Relaxed structures from a DFT study of a Si vacancy near the interface of SiO2 on Si(111)

They can include metastable forms and reference structures, such as a clean host or a free molecule. Learned potentials proposed many of the starting structures, and made any amorphous part.

A periodic cell (H6O85Si181), relaxed in r2SCAN:
272
Lattice="11.5491 0 0 0 13.3358 0 -0.2515 0.7446 30.4363" pbc="T T T"
Si 9.582 3.608 0.561
Si 7.658 0.192 0.661
Si 11.478 0.27 0.695
Si 0.067 6.881 0.75
Si 1.895 10.243 0.717
Si 5.644 10.32 0.692
Si 9.623 10.252 0.686
Si 3.822 0.371 0.774
Si 1.996 3.435 0.753
Si 5.731 3.587 0.827
Si 3.802 6.902 0.769
Si 7.654 6.835 0.87
Si 7.698 2.449 1.418
Si 11.498 2.492 1.448
Si 7.628 9.152 1.361
Si 1.892 12.493 1.416
Si 1.932 5.697 1.51
Si 9.648 5.783 1.503
Si 3.797 9.129 1.528
Si 11.528 9.12 1.496
Si 5.717 12.509 1.507
Si 9.585 12.463 1.499
Si 5.715 5.788 1.634
Si 3.873 2.484 1.743
Si -0.025 2.471 3.827
Si 7.712 2.453 3.814
Si 7.663 9.136 3.769
Si 1.902 12.463 3.79
Si 1.916 5.74 3.879
Si 9.64 5.774 3.867
Si -0.028 9.12 3.851
Si 3.824 9.116 3.874
Si 5.744 12.476 3.862
Si 9.598 12.47 3.859
Si 3.859 2.465 4.031
Si 5.767 5.776 3.976
Si 1.893 1.33 4.618
Si 1.892 7.987 4.623
Si 9.581 8.019 4.614
Si 7.67 11.343 4.619
Si -0.019 11.356 4.616
Si 3.814 11.351 4.629
Si 5.805 1.343 4.682
Si 9.616 1.36 4.657
Si -0.019 4.658 4.694
Si 3.832 4.688 4.743
Si 7.737 4.65 4.702
Si 5.762 8.026 4.655
Si 1.921 1.321 6.959
Si 5.802 1.335 7.025
Si 9.636 1.361 7.033
Si 1.894 7.986 6.976
Si 5.763 8.011 7.012
Si 9.595 8.016 6.99
Si -0.01 11.348 6.978
Si 3.83 11.34 6.99
Si 7.685 11.343 6.984
Si -0.005 4.646 7.055
Si 7.789 4.633 7.106
Si 3.858 4.675 7.068
Si 1.894 10.214 7.748
Si 0.008 0.24 7.782
Si 3.852 0.227 7.777
Si 7.714 0.223 7.799
Si 1.926 3.525 7.78
Si 5.805 3.564 7.788
Si -0.033 6.891 7.783
Si 3.819 6.901 7.794
Si 7.684 6.892 7.805
Si 5.759 10.236 7.786
Si 9.613 10.249 7.78
Si 9.722 3.503 8.042
Si 0.147 0.442 10.114
Si 1.784 3.284 10.092
Si 5.777 3.587 10.119
Si 3.737 6.832 10.135
Si -0.052 6.882 10.142
Si 1.862 10.215 10.095
Si 5.736 10.215 10.141
Si 9.638 10.326 10.143
Si 3.883 13.552 10.144
Si 7.707 13.576 10.15
Si 7.654 6.92 10.162
Si 9.756 3.47 10.551
Si 3.846 2.467 10.863
Si 1.8 5.615 10.896
Si 5.702 5.8 10.923
Si 3.774 9.094 10.881
Si 7.702 9.179 10.932
Si 1.924 12.446 10.857
Si 5.79 12.437 10.944
Si 7.667 2.454 10.957
Si 9.574 5.802 10.958
Si -0.054 9.117 10.95
Si 9.691 12.614 10.951
Si 11.128 2.638 12.857
Si 3.704 2.54 13.201
Si 3.722 9.165 13.215
Si 1.792 12.498 13.191
Si 7.53 2.464 13.282
Si 1.813 5.787 13.251
Si 5.641 5.813 13.28
Si 9.519 5.904 13.285
Si 11.428 9.146 13.326
Si 7.612 9.201 13.291
Si 5.681 12.494 13.305
Si 9.496 12.531 13.32
Si 1.631 1.487 13.59
Si 5.589 1.404 14.04
Si 7.609 4.715 13.956
Si 11.403 4.711 13.994
Si 1.832 8.02 14.032
Si 5.661 8.068 13.954
Si 3.722 11.385 14.006
Si 11.411 11.395 14.048
Si 9.48 1.435 14.095
Si 3.713 4.727 14.162
Si 9.472 8.071 14.173
Si 7.574 11.389 14.19
Si 1.75 1.424 15.915
Si -0.089 4.714 16.348
Si 7.636 4.681 16.268
Si 5.646 8.068 16.273
Si 5.619 1.425 16.377
Si 1.838 8.036 16.389
Si 3.682 11.371 16.352
Si 11.339 11.379 16.406
Si 9.533 1.431 16.492
Si 3.717 4.746 16.608
Si 9.432 7.975 16.561
Si 7.515 11.351 16.621
Si 3.625 13.649 16.877
Si 0.005 13.646 17.017
Si 1.756 3.463 17.094
Si 1.724 10.279 17.077
Si 5.737 3.657 17.16
Si 9.559 3.689 17.243
Si 7.398 6.815 17.181
Si -0.085 6.929 17.156
Si 7.532 13.663 17.168
Si 3.806 7.063 17.307
Si 5.505 10.188 17.28
Si 9.465 10.193 17.329
H 3.417 13.756 18.339
O 0.552 0.457 18.578
O 1.53 2.974 18.671
O 6.864 6.486 18.735
O 1.635 10.292 18.712
O 7.388 0.555 18.798
O 6.078 3.89 18.77
O 9.701 3.906 18.883
O 4.098 7.451 18.913
O 5.191 9.87 18.893
O 9.571 9.995 18.979
Si 1.192 1.624 19.504
Si 0.121 6.82 19.488
Si 6.516 5.179 19.661
H 1.147 5.828 19.885
Si 4.501 8.736 19.861
O 10.196 6.293 20.022
O 0.564 8.281 20.097
Si 1.578 9.557 20.141
O 7.933 11.678 20.071
Si 8.01 13.286 20.145
Si 9.485 4.832 20.209
O 2.521 1.088 20.257
O 9.538 13.766 20.311
Si 8.881 10.405 20.384
O 7.89 4.895 20.464
O 3.102 9.19 20.538
O 0.107 1.909 20.664
O 5.272 5.379 20.691
O 7.968 9.245 21.035
O 5.507 8.503 21.134
O 1.061 10.65 21.2
Si 10.627 0.9 21.402
O 7.212 13.808 21.413
O 4.765 1.387 21.526
O 10.128 4.193 21.527
O 9.997 10.769 21.477
Si 3.166 1.466 21.682
O -0.151 12.924 21.939
Si 6.698 9.168 22.04
Si -0.143 11.31 22.028
O 2.722 2.969 22.111
Si 5.171 5.524 22.3
Si 6.032 0.893 22.388
O 9.986 1.79 22.602
O 1.387 6.902 22.609
O 6.31 10.642 22.596
O 6.632 6.094 22.677
O 3.935 6.471 22.777
O 2.655 13.781 22.843
Si 10.421 3.344 22.857
H 0.611 7.318 22.989
O 5.089 4.125 23.111
O 0.419 3.384 23.223
O 5.589 13.002 23.314
O 6.604 2.039 23.354
O 7.096 8.411 23.439
Si 1.985 3.393 23.499
Si 2.541 6.374 23.62
O 0.019 10.85 23.557
Si 6.054 11.58 23.884
O 2.403 4.83 24.039
Si 7.029 6.897 24.006
O 9.698 4.007 24.127
Si 5.993 3.285 24.152
Si 2.285 0.72 24.406
O 2.372 2.314 24.642
O 8.434 6.335 24.62
O 0.763 13.62 24.678
O 7.226 4.073 24.805
O 4.836 11.06 24.804
O 7.354 11.75 24.853
H 9.872 13.091 24.875
O 2.389 7.152 25.042
Si 0.732 10.59 24.973
O 2.314 10.884 24.952
Si 8.652 4.77 25.063
O 5.811 6.624 25.064
O 0.598 9.03 25.321
O 5.052 2.827 25.382
O 3.318 13.257 25.36
Si 3.561 11.671 25.588
Si 11.121 13.073 25.632
Si 1.483 7.941 26.122
O 0.028 11.563 26.055
Si 7.558 11.969 26.45
O 9.105 4.668 26.614
Si 5.751 6.266 26.648
O 7.535 13.536 26.844
Si 5.115 3.242 26.943
O 8.957 11.287 26.906
O 10.955 13.981 26.948
O 5.821 4.701 27.039
O 0.35 7.125 26.971
O 7.057 7.029 27.177
O 2.478 8.581 27.233
O 3.78 11.442 27.18
O 4.378 6.792 27.282
O 6.382 11.239 27.255
O 3.652 3.311 27.598
O 5.94 2.122 27.753
O 8.506 2.418 27.788
O 10.957 3.164 27.802
O 10.65 9.367 27.819
O 1.582 1.762 27.923
Si 9.44 3.719 27.887
Si 7.334 1.347 27.965
Si -0.019 1.666 28.043
O 4.905 9.22 28.05
Si 5.036 10.827 28.006
O 9.485 7.045 28.122
Si 10.925 7.778 28.097
Si 3.78 8.068 28.051
Si 9.329 10.271 28.108
Si 7.986 7.622 28.32
O 8.087 9.235 28.284
Si 2.711 2.617 28.699
O 9.241 4.429 29.337
O 7.374 0.73 29.456
O 11.097 1.087 29.489
O 9.496 11.113 29.474
O 5.104 11.354 29.523
O 3.545 1.555 29.61
O 2.011 3.793 29.591
O 0.046 7.595 29.55
O 3.43 7.646 29.56
O 7.293 7.204 29.702
H 1.661 10.919 29.661
H 5.337 4.373 29.78

A periodic cell (H6O85Si181, charge +1, net moment 1 μB), relaxed in r2SCAN:
272
Lattice="11.5491 0 0 0 13.3358 0 -0.2515 0.7446 30.4363" pbc="T T T"
Si 9.547 3.631 0.548
Si 7.619 0.21 0.641
Si 11.444 0.293 0.684
Si 1.96 3.458 0.733
Si 0.038 6.909 0.727
Si 3.765 6.931 0.737
Si 1.86 10.282 0.702
Si 5.61 10.348 0.668
Si 9.592 10.28 0.669
Si 3.787 0.399 0.767
Si 5.683 3.607 0.816
Si 7.623 6.86 0.84
Si 7.595 9.18 1.329
Si 7.655 2.47 1.39
Si 11.46 2.516 1.439
Si 1.856 12.527 1.418
Si 1.902 5.724 1.485
Si 9.617 5.813 1.475
Si 3.763 9.158 1.5
Si 11.498 9.15 1.474
Si 5.679 12.534 1.493
Si 9.547 12.498 1.496
Si 5.679 5.816 1.599
Si 3.826 2.509 1.743
Si 7.627 9.173 3.732
Si 7.65 2.474 3.783
Si 11.474 2.505 3.821
Si 1.882 5.787 3.847
Si 9.603 5.816 3.832
Si 3.784 9.157 3.844
Si 11.482 9.159 3.824
Si 1.854 12.505 3.794
Si 5.694 12.508 3.845
Si 5.704 5.822 3.937
Si 9.551 12.517 3.864
Si 3.794 2.493 4.032
Si 7.691 4.681 4.631
Si 1.858 8.031 4.601
Si 5.728 8.067 4.622
Si 9.542 8.056 4.581
Si 3.767 11.388 4.62
Si 7.625 11.379 4.598
Si 11.481 11.393 4.606
Si 1.828 1.368 4.651
Si 5.745 1.373 4.671
Si 9.556 1.435 4.689
Si 3.788 4.725 4.725
Si 11.493 4.7 4.658
Si 1.861 8.06 6.949
Si 1.829 1.355 7.005
Si 5.712 1.361 7.011
Si -0.02 4.734 6.993
Si 3.777 4.736 7.041
Si 7.624 4.696 6.992
Si 5.725 8.037 6.972
Si 9.558 8.05 6.95
Si 3.775 11.372 6.979
Si 7.633 11.363 6.955
Si 11.454 11.404 6.959
Si 9.514 1.445 7.081
Si 7.628 0.25 7.792
Si 3.776 0.255 7.788
Si 11.44 0.291 7.809
Si 1.856 3.576 7.79
Si 5.732 3.587 7.781
Si -0.056 6.95 7.752
Si 7.664 6.914 7.781
Si 3.788 6.959 7.78
Si 1.837 10.281 7.753
Si 5.714 10.263 7.775
Si 9.554 10.27 7.768
Si 9.51 3.528 9.898
Si 1.846 3.586 10.126
Si 5.708 3.588 10.115
Si -0.063 6.923 10.103
Si 3.778 6.928 10.123
Si 7.618 6.926 10.136
Si 1.826 10.229 10.103
Si 5.699 10.252 10.128
Si 9.553 10.255 10.132
Si 7.609 13.543 10.133
Si 3.769 0.247 10.152
Si 11.452 13.557 10.154
Si 7.636 2.446 10.832
Si 11.429 2.477 10.808
Si 9.556 5.764 10.777
Si 3.784 2.496 10.893
Si 1.859 5.808 10.908
Si 5.686 5.799 10.913
Si 3.761 9.146 10.886
Si 11.455 9.127 10.946
Si 7.631 9.156 10.923
Si 1.836 12.438 10.893
Si 5.689 12.459 10.946
Si 9.518 12.462 10.969
Si 3.807 2.529 13.235
Si 7.67 2.458 13.201
Si 11.434 2.489 13.181
Si 9.575 5.785 13.164
Si 3.758 9.146 13.225
Si 1.822 12.428 13.235
Si 1.874 5.807 13.269
Si 5.68 5.789 13.272
Si -0.101 9.116 13.32
Si 7.636 9.155 13.281
Si 5.7 12.467 13.308
Si 9.496 12.469 13.341
Si 1.86 1.365 13.807
Si 7.658 4.683 13.917
Si 5.717 1.392 13.997
Si -0.064 4.692 14.001
Si 5.69 8.036 13.955
Si 3.758 11.348 14.04
Si 9.564 1.375 14.103
Si 1.864 8.024 14.059
Si 9.508 7.979 14.093
Si 11.422 11.354 14.075
Si 3.762 4.716 14.184
Si 7.584 11.34 14.202
Si 1.904 1.346 16.095
Si 7.692 4.651 16.235
Si 5.718 1.409 16.344
Si 5.686 8.037 16.271
Si -0.03 4.707 16.355
Si 1.878 8.029 16.415
Si 3.731 11.34 16.386
Si 11.368 11.35 16.432
Si 9.599 1.401 16.501
Si 9.474 7.923 16.5
Si 3.766 4.724 16.63
Si 7.544 11.322 16.626
Si 3.785 13.594 16.997
Si 1.803 3.445 17.139
Si 5.797 3.634 17.147
Si 1.76 10.268 17.11
Si 0.061 13.613 17.062
Si 9.611 3.672 17.233
Si 7.444 6.78 17.152
Si -0.046 6.918 17.165
Si 7.601 13.639 17.174
Si 3.849 7.041 17.316
Si 5.549 10.149 17.29
Si 9.486 10.141 17.302
H 3.728 13.67 18.476
O 0.548 13.784 18.637
O 1.509 2.991 18.713
O 6.918 6.455 18.706
O 1.643 10.308 18.741
O 7.419 0.543 18.796
O 6.145 3.864 18.752
O 9.733 3.904 18.87
O 4.138 7.426 18.918
O 5.234 9.839 18.899
O 9.555 9.899 18.945
Si 1.194 1.63 19.544
Si 0.153 6.819 19.502
Si 6.561 5.16 19.649
H 1.193 5.833 19.878
Si 4.533 8.712 19.868
O 10.235 6.277 20.031
O 7.992 11.662 20.025
O 0.586 8.282 20.107
Si 8.031 13.268 20.149
Si 9.521 4.817 20.209
Si 1.606 9.554 20.163
O 2.543 1.101 20.256
O 9.539 13.79 20.342
Si 8.905 10.368 20.355
O 7.927 4.885 20.465
O 3.131 9.171 20.53
O 0.124 1.909 20.713
O 5.307 5.365 20.664
O 7.982 9.24 21.042
O 5.53 8.482 21.143
O 1.114 10.637 21.244
Si 10.637 0.896 21.437
O 10.049 10.733 21.413
O 7.197 13.741 21.414
O 4.777 1.388 21.528
O 10.154 4.165 21.523
Si 3.179 1.469 21.689
O -0.147 12.906 21.942
Si 6.711 9.166 22.046
Si -0.126 11.293 22.026
O 2.735 2.969 22.125
Si 5.189 5.515 22.275
Si 6.033 0.871 22.39
O 10.012 1.785 22.646
O 1.389 6.838 22.588
O 6.31 10.642 22.584
O 6.64 6.104 22.662
O 3.94 6.451 22.747
O 2.655 13.78 22.838
Si 10.444 3.345 22.872
H 0.597 7.225 22.966
O 5.119 4.112 23.077
O 0.439 3.41 23.245
O 5.564 12.994 23.32
O 6.619 2.017 23.351
O 7.102 8.418 23.449
Si 2.006 3.391 23.519
Si 2.555 6.353 23.608
O -0.021 10.843 23.561
Si 6.039 11.57 23.878
Si 7.027 6.899 23.999
Si 6.005 3.274 24.134
O 9.711 4.025 24.127
O 2.45 4.817 24.069
Si 2.282 0.71 24.402
O 8.427 6.338 24.62
O 2.377 2.3 24.654
O 0.756 13.616 24.669
O 7.234 4.064 24.793
O 4.824 11.035 24.793
O 7.339 11.748 24.846
O 2.295 10.876 24.926
H 9.864 13.089 24.868
O 5.801 6.618 25.045
O 2.383 7.161 25.013
Si 0.712 10.587 24.966
Si 8.65 4.774 25.055
O 0.576 9.028 25.314
O 5.05 2.835 25.361
O 3.312 13.24 25.351
Si 3.546 11.652 25.568
Si 11.114 13.073 25.624
Si 1.476 7.942 26.098
O 0.022 11.565 26.055
Si 7.542 11.978 26.438
O 9.09 4.673 26.612
Si 5.742 6.27 26.631
O 7.52 13.546 26.829
Si 5.101 3.252 26.922
O 8.943 11.3 26.896
O 10.944 13.987 26.937
O 5.813 4.708 27.029
O 0.348 7.132 26.964
O 7.044 7.046 27.155
O 2.476 8.592 27.202
O 3.757 11.425 27.162
O 4.371 6.798 27.27
O 6.368 11.253 27.251
O 3.638 3.325 27.582
O 5.92 2.131 27.74
O 8.489 2.423 27.799
O 10.938 3.172 27.805
O 10.638 9.383 27.812
O 1.565 1.774 27.92
Si 9.421 3.725 27.882
Si 7.311 1.354 27.95
Si -0.037 1.673 28.033
Si 3.77 8.078 28.026
Si 5.019 10.833 27.99
O 9.473 7.059 28.105
Si 10.914 7.792 28.076
O 4.901 9.225 28.055
Si 9.317 10.287 28.096
Si 7.974 7.636 28.298
O 8.078 9.25 28.284
Si 2.692 2.64 28.682
O 9.219 4.445 29.329
O 7.34 0.73 29.443
O 11.077 1.093 29.481
O 0.028 7.612 29.535
O 3.397 7.66 29.535
O 9.479 11.139 29.462
O 5.071 11.379 29.505
O 3.523 1.586 29.608
O 1.988 3.815 29.578
H 1.624 10.978 29.647
O 7.274 7.214 29.68
H 5.272 4.383 29.771

A periodic cell (H6O85Si181, charge +1, net moment 1 μB), relaxed in r2SCAN:
272
Lattice="11.5491 0 0 0 13.3358 0 -0.2515 0.7446 30.4363" pbc="T T T"
Si 9.513 3.601 0.559
Si 7.587 0.186 0.65
Si 11.415 0.269 0.694
Si 1.927 3.433 0.745
Si 0.001 6.873 0.736
Si 9.568 10.248 0.671
Si 1.827 10.253 0.708
Si 5.586 10.319 0.676
Si 3.758 0.372 0.771
Si 5.647 3.578 0.821
Si 7.592 6.824 0.85
Si 3.717 6.896 0.757
Si 7.568 9.143 1.326
Si 7.619 2.445 1.399
Si 1.826 12.5 1.421
Si 11.428 2.492 1.452
Si 1.846 5.687 1.527
Si 9.584 5.777 1.5
Si 3.73 9.13 1.5
Si 11.468 9.114 1.479
Si 5.648 12.505 1.499
Si 9.518 12.461 1.482
Si 5.636 5.789 1.597
Si 3.792 2.479 1.75
Si 7.594 9.128 3.73
Si 7.614 2.448 3.79
Si 11.434 2.475 3.837
Si 3.747 9.12 3.849
Si 11.451 9.117 3.831
Si 1.823 12.475 3.798
Si 5.663 12.472 3.85
Si 9.521 12.465 3.84
Si 1.796 5.733 3.906
Si 5.657 5.79 3.933
Si 9.554 5.77 3.861
Si 3.759 2.466 4.038
Si 9.52 1.359 4.633
Si 7.622 4.658 4.634
Si 1.819 7.99 4.612
Si 5.689 8.035 4.621
Si 9.509 8.017 4.59
Si 7.594 11.331 4.58
Si 3.733 11.353 4.619
Si 11.453 11.351 4.598
Si 1.794 1.339 4.654
Si 5.709 1.341 4.665
Si 3.733 4.698 4.724
Si 11.399 4.638 4.765
Si 7.605 11.307 6.936
Si 1.808 1.335 7.01
Si 5.701 1.337 7.005
Si 9.502 1.341 7.012
Si 3.71 4.703 7.041
Si 7.601 4.659 7.015
Si 1.825 7.994 6.964
Si 5.693 8.023 6.976
Si 9.526 8.014 6.963
Si 3.747 11.345 6.98
Si 11.454 11.346 6.955
Si 11.335 4.614 7.176
Si 5.65 3.582 7.737
Si 1.815 10.224 7.747
Si 7.605 13.509 7.738
Si 3.757 0.236 7.769
Si 11.431 0.223 7.771
Si 1.795 3.56 7.797
Si 3.761 6.928 7.774
Si 7.61 6.901 7.769
Si 11.446 6.897 7.773
Si 5.682 10.239 7.759
Si 9.537 10.236 7.756
Si 9.357 3.456 8.077
Si 11.434 0.249 10.123
Si 3.796 0.269 10.132
Si 7.66 0.268 10.072
Si 1.9 3.61 10.129
Si 5.793 3.623 10.06
Si 7.646 6.919 10.127
Si -0.021 6.951 10.12
Si 3.803 6.954 10.118
Si 1.838 10.263 10.098
Si 5.73 10.273 10.111
Si 9.569 10.264 10.121
Si 7.879 2.577 10.566
Si 0.059 2.435 10.94
Si 3.88 2.509 10.886
Si 1.901 5.833 10.929
Si 5.718 5.819 10.911
Si 9.614 5.921 10.932
Si 3.789 9.186 10.886
Si 7.661 9.162 10.923
Si 1.861 12.487 10.888
Si 5.741 12.499 10.92
Si -0.067 9.166 10.961
Si 9.528 12.478 10.957
Si 7.807 2.549 13.015
Si -0.061 2.533 13.249
Si 3.876 2.572 13.219
Si 3.792 9.19 13.223
Si 1.851 12.47 13.227
Si 1.922 5.844 13.286
Si 5.724 5.821 13.268
Si 9.624 5.869 13.25
Si -0.069 9.158 13.332
Si 7.666 9.187 13.282
Si 5.745 12.516 13.278
Si 9.526 12.506 13.328
Si 1.944 1.398 13.815
Si 5.84 1.461 13.897
Si 7.709 4.718 13.906
Si -0.01 4.747 14.049
Si 5.722 8.07 13.956
Si 3.801 11.399 14.033
Si 9.597 1.416 14.088
Si 1.901 8.068 14.067
Si -0.095 11.399 14.075
Si 3.813 4.751 14.191
Si 9.543 8.056 14.154
Si 7.617 11.378 14.195
Si 1.956 1.39 16.102
Si 7.733 4.682 16.226
Si 5.803 1.465 16.263
Si 5.717 8.072 16.272
Si 0.017 4.749 16.394
Si 1.913 8.072 16.421
Si 3.769 11.392 16.385
Si 11.398 11.388 16.43
Si 9.633 1.444 16.489
Si 9.504 7.971 16.545
Si 3.81 4.755 16.638
Si 7.574 11.357 16.62
Si 0.1 13.651 17.044
Si 3.869 13.658 16.958
Si 5.846 3.667 17.142
Si 1.795 10.314 17.113
Si 1.848 3.48 17.165
Si 9.647 3.71 17.241
Si 7.473 6.811 17.155
Si -0.008 6.964 17.189
Si 7.644 13.674 17.162
Si 3.88 7.075 17.318
Si 5.579 10.186 17.291
Si 9.517 10.188 17.323
H 3.872 0.454 18.437
O 0.567 0.482 18.622
O 1.559 3.009 18.734
O 6.93 6.468 18.697
O 1.666 10.345 18.742
O 7.435 0.566 18.782
O 6.187 3.874 18.751
O 9.752 3.933 18.88
O 4.155 7.46 18.92
O 5.256 9.871 18.897
O 9.581 9.961 18.965
Si 0.186 6.853 19.521
Si 1.215 1.646 19.551
Si 6.583 5.176 19.651
H 1.225 5.867 19.897
Si 4.551 8.746 19.868
O 10.264 6.307 20.037
O 7.983 11.688 20.042
O 0.613 8.319 20.122
Si 8.035 13.296 20.145
Si 9.544 4.849 20.219
Si 1.627 9.596 20.169
O 2.548 1.084 20.266
O 9.55 13.802 20.334
Si 8.91 10.405 20.374
O 7.95 4.924 20.471
O 3.154 9.216 20.532
O 0.132 1.927 20.708
O 5.322 5.375 20.658
O 7.998 9.26 21.048
O 5.548 8.494 21.137
O 1.121 10.679 21.242
Si 10.641 0.919 21.433
O 10.049 10.771 21.435
O 7.201 13.791 21.4
O 4.772 1.392 21.542
O 10.176 4.196 21.532
Si 3.174 1.458 21.704
Si -0.118 11.322 22.037
O -0.141 12.935 21.954
O 2.714 2.955 22.134
Si 6.724 9.174 22.05
Si 5.186 5.519 22.271
Si 6.038 0.884 22.395
O 10.003 1.809 22.633
O 1.375 6.824 22.595
O 6.315 10.647 22.585
O 6.63 6.109 22.673
O 3.93 6.45 22.738
Si 10.438 3.365 22.881
O 2.654 13.767 22.853
H 0.59 7.218 22.981
O 5.11 4.111 23.063
O 0.429 3.417 23.274
O 5.585 12.995 23.317
O 6.615 2.025 23.364
Si 1.998 3.385 23.532
O 7.103 8.42 23.453
Si 2.551 6.347 23.61
O -0.008 10.852 23.565
Si 6.041 11.569 23.882
Si 7.012 6.904 24.013
Si 5.987 3.281 24.136
O 9.688 4.037 24.127
O 2.458 4.811 24.072
Si 2.276 0.701 24.417
O 8.409 6.344 24.64
O 2.368 2.292 24.665
O 0.751 13.606 24.684
O 7.21 4.077 24.797
O 4.816 11.039 24.785
O 2.293 10.864 24.94
O 7.335 11.73 24.856
H 9.859 13.073 24.87
O 2.376 7.156 25.014
Si 0.71 10.579 24.976
Si 8.63 4.777 25.067
O 5.778 6.627 25.053
O 0.565 9.017 25.312
O 5.023 2.845 25.356
O 3.307 13.232 25.366
Si 3.543 11.643 25.577
Si 11.104 13.06 25.634
Si 1.462 7.93 26.101
O 0.014 11.552 26.065
Si 7.527 11.942 26.453
O 9.066 4.655 26.621
Si 5.716 6.267 26.639
Si 5.077 3.246 26.922
O 8.932 11.266 26.903
O 7.49 13.507 26.851
O 10.925 13.972 26.946
O 5.788 4.702 27.03
O 0.336 7.11 26.96
O 7.018 7.039 27.165
O 2.453 8.579 27.212
O 3.756 11.404 27.167
O 4.345 6.788 27.283
O 6.357 11.19 27.25
O 3.617 3.314 27.589
O 5.899 2.117 27.724
O 8.469 2.395 27.793
O 10.914 3.158 27.809
O 10.628 9.351 27.818
O 1.544 1.765 27.921
Si 9.394 3.702 27.889
Si 7.284 1.334 27.954
Si -0.057 1.661 28.041
Si 5.006 10.805 28.007
O 9.457 7.027 28.092
Si 10.899 7.759 28.079
Si 3.731 8.054 28.055
O 4.861 9.202 28.112
Si 9.308 10.255 28.105
Si 7.962 7.606 28.309
O 8.07 9.219 28.307
Si 2.671 2.627 28.69
O 9.185 4.415 29.338
O 7.302 0.722 29.45
O 11.059 1.084 29.49
O -0.001 7.566 29.543
O 9.472 11.112 29.466
O 5.068 11.376 29.512
O 3.498 1.568 29.613
O 1.963 3.8 29.587
O 3.33 7.614 29.551
O 7.272 7.167 29.689
H 1.588 10.952 29.652
H 5.235 4.348 29.776
